{"compound": "Rb3KTe2", "space_group": "P-4m2", "method": "r2SCAN+rVV10 shifted to the HSE06 gap", "photon energy at which the direct absorption coefficient reaches 1 μm⁻¹ [eV]": 2.96, "calculated offset of the absorption onset above the band gap [eV]": 0.25, "photon energy at which the direct absorption coefficient reaches 10 μm⁻¹ [eV]": 3.57, "direct absorption coefficient at 589 nm [per μm]": 0.00, "maximum theoretical PV efficiency for a 0.5-micrometer-thick absorber (direct absorption only) [%]": 4.6}
{"compound": "iron(III) arsenate (FeAsO4)", "space_group": "P3_121", "method": "r2SCAN+U shifted to the HSE06 gap", "photon energy at which the direct absorption coefficient reaches 1 μm⁻¹ [eV]": 4.49, "calculated offset of the absorption onset above the band gap [eV]": 0.04, "photon energy at which the direct absorption coefficient reaches 10 μm⁻¹ [eV]": 4.74, "direct absorption coefficient at 589 nm [per μm]": 0.00, "maximum theoretical PV efficiency for a 0.5-micrometer-thick absorber (direct absorption only) [%]": 0.0}